Simulation summary

Q: What does the Boltzmann equation for a metal (r2SCAN, scaled by Ziman's formula, with PBEsol's spin-orbit correction) give for Sc2BiTe (Pbcm)?
A: The electron-phonon resistivity at 77 K in the Ziman approximation is 4.45 μΩ·cm.

Q: What does the Boltzmann equation for a metal (r2SCAN, scaled by Ziman's formula, with PBEsol's spin-orbit correction) give for Pd3AuSb6Te2 (R-3)?
A: The electron-phonon resistivity at 77 K in the Ziman approximation is 9.15 μΩ·cm.

Q: What does the Boltzmann equation for a metal (r2SCAN, scaled by Ziman's formula, with PBEsol's spin-orbit correction) give for Ba3BiO (Pm-3m)?
A: The electron-phonon resistivity at 77 K in the Ziman approximation is 9.42 μΩ·cm.

Task: estimate the the Boltzmann equation for a metal (r2SCAN, scaled by Ziman's formula, with PBEsol's spin-orbit correction) result for InTe (P63/mmc) (spin-orbit: if heavy).
Answer: electron-phonon resistivity at 77 K in the Ziman approximation 6.47 μΩ·cm